DFT results

When Fe2AlB2 (space group Cmmm, orthorhombic) (up-up-down spin configuration) is calculated with MS-B86bl (remark: doubtful), the energy relative to the FM-initialized state is 95.69 meV per Fe atom. We ran r²SCAN on V3Ru2 (space group P4/mmm, tetragonal) (+2% biaxial strain in (110), no Poisson relaxation) and found that its mean nearest-neighbor separation is 2.578 Å, its smallest first-neighbour distance of vanadium is 2.566 Å and its longest center-to-vertex distance in the V coordination polyhedron is 3.084 Å. We ran GGA-PBEsol on Hf3NbN (space group Pm-3m, cubic) and found that its theoretical bandgap energy is 0.0 eV. When AuNiS2 (space group P63/mmc, hexagonal) is calculated with r²SCAN, the formation energy per atom is -0.3 eV/atom.